Task: estimate the DFT (r2SCAN) result for Mo8Ni2Ta [C2/m].
Answer: cell volume per atom 15.0 Å³/atom